dissociation of adsorbed O3 into adsorbed O2 and O on Cl-precovered Ru(0001) (5.9 Cl atoms per nm²), surface cell area 1.02 nm²; optB88-vdW//rev-vdW-DF2 (remark: the same calculation in rev-vdW-DF2 missed its lab check on clean surfaces' barriers; no saddle, as the path falls straight to the products; the top lies below the separated reactants or products); E_max(proposed path) − E(separately adsorbed products): 2.78 eV; apparent activation energy along the proposed path, relative to the reactant in the gas phase: -3.08 eV
O3* → O2* + O* on Cp-precovered Rh(211) (1.7 Cp/nm²), surface cell area 1.78 nm²; RPBE//rev-vdW-DF2 (remark: it may split as it lands; the search may have missed a lower arrangement of the layer; no saddle was found on the path); E_max(proposed path) − E(separately adsorbed products): 2.75 eV
SiH2Cl2* → SiHCl2* + H* on CsCl-type RuSi(110), Ru/Si termination, 16.5 Ru per nm² precoverage, surface cell area 0.97 nm²; RPBE//rev-vdW-DF2 (remark: the surface itself rearranges; the program warned about an electronic state; an adsorbed state may be short-lived; no saddle was found on the path; further bonds break past the saddle; the top lies below the separated reactants or products); E_max(proposed path) − E(separately adsorbed products): 1.77 eV
surface step TiCl_ads → Ti_ads + Cl_ads on Al3Ti(110) (Al-terminated) with 5.7 Al(CH3) per nm² preadsorbed, surface cell area 1.4 nm²; rev-vdW-DF2 (remark: this method missed its lab check on clean surfaces' barriers; the layer rearranges into a lower form than its reference; an adsorbed state may be short-lived; the layer has a lower arrangement that the search missed; the search may have missed a lower arrangement of the layer; no saddle, and the path may rise further); E_max(proposed path) − E(separately adsorbed products): 0.61 eV
Si3H8* dissociation into SiH3SiH2SiH2* and H* on Si-terminated NbSi2(10-12) with 9.1 preadsorbed Cl atoms per nm², surface cell area 1.53 nm²; RPBE//rev-vdW-DF2 (remark: the surface itself rearranges; the layer rearranges into a lower form than its reference; the layer rearranges into a higher form than its reference, and a lower one may exist; the layer has a lower arrangement that the search missed; the search may have missed a lower arrangement of the layer; may include a further rebuilding of the surface; the barrier may be far too high, as the top wasn't joined to the reactant; getting through the layer probably has a higher barrier; no saddle, as the path falls straight to the products; further bonds break past the saddle); E_max(proposed path) − E(separately adsorbed products): 1.95 eV